Simulation summary

CsReS4 (space group I41/amd)
functional: PBE
electron effective mass: 0.95 m_e

Rb6GaAlO6 (space group Cm)
functional: HSE06@PBE
computed band gap: 4.0 eV